Task: estimate the r2SCAN+rVV10 result for TiIn2Br6 (space group P-31m).
Answer: net spin moment 0.0 Bohr magnetons per atom

Q: What does r2SCAN+rVV10 give for RhCuK2Br6 (space group Fm-3m)?
A: The net spin moment is 0.0 Bohr magnetons per atom.

Task: estimate the r²SCAN result for Sn2Ga3Ni5 (space group Cmcm).
Answer: net spin moment 0.0 Bohr magnetons per atom

Task: estimate the r2SCAN+rVV10 result for BiPb2Te4 (space group R-3m).
Answer: net spin moment 0.0 Bohr magnetons per atom

Task: estimate the r²SCAN result for hexagonal InFeO3 (space group P6_3/mmc).
Answer: net spin moment 0.0 Bohr magnetons per atom

Q: What does PBE give for LaAg2O4 (space group I4_1/a)?
A: The net spin moment is 0.1 Bohr magnetons per atom.

Q: What does r²SCAN give for InAg6Sm (space group Fm-3m) (remark: 4f moments left out)?
A: The net spin moment is 0.0 Bohr magnetons per atom.

Q: What does HSE06 give for SrAl2H8 (space group C2/m)?
A: The net spin moment is 0.0 Bohr magnetons per atom.

Task: estimate the PBE result for Ni4Fe2CsSe2 (space group P4/mmm).
Answer: net spin moment 0.0 Bohr magnetons per atom

Q: What does r²SCAN give for CdCo4Lu (space group F-43m)?
A: The net spin moment is 1.0 Bohr magnetons per atom.

Task: estimate the r2SCAN+rVV10 result for Mg3Cl5F (space group P31m).
Answer: net spin moment 0.0 Bohr magnetons per atom

Task: estimate the r²SCAN result for TiInB (space group R-3m).
Answer: net spin moment 0.0 Bohr magnetons per atom

Task: estimate the rev-vdW-DF2 result for CsScI3 (space group P63/mmc).
Answer: net spin moment 0.0 Bohr magnetons per atom

Task: estimate the r2SCAN+rVV10 result for HfMgTe3 (space group Fddd).
Answer: net spin moment 0.0 Bohr magnetons per atom

Task: estimate the r²SCAN result for Co9H (space group Immm).
Answer: net spin moment 1.6 Bohr magnetons per atom

Q: What does r2SCAN+U give for Mn6OF11 (space group Amm2)?
A: The net spin moment is 0.0 Bohr magnetons per atom.